an independent-particle absorption spectrum (r2SCAN, shifted to HSE06's gap) run on BiCd2GaO6 (R3), gap: HSE06, wavelength: 589, thickness: 500 finished: computed absorption onset offset E_onset − E_g = 0.32 eV, n(589 nm) = 2.37, optical anisotropy Δn (589 nm) = 0.109
an independent-particle absorption spectrum (r2SCAN+rVV10, shifted to HSE06's gap) run on Be3Ga7AlI16 (P1), gap: HSE06, wavelength: 589, thickness: 500 finished: computed absorption onset offset E_onset − E_g = 0.19 eV, n(589 nm) = 2.49, optical anisotropy Δn (589 nm) = 0.053
an independent-particle absorption spectrum (r2SCAN+rVV10, shifted to HSE06's gap) run on MgCd3Cl8 (R-3m), gap: HSE06, wavelength: 589, thickness: 500 finished: computed absorption onset offset E_onset − E_g = 0.25 eV, spread of the absorption onset energy E_onset between polarisations = 0.34 eV, α(589 nm) = 0.00 per μm, theoretical maximum solar cell efficiency for a film 500 nm thick = 0.0 %, n(589 nm) = 1.84, optical anisotropy Δn (589 nm) = 0.043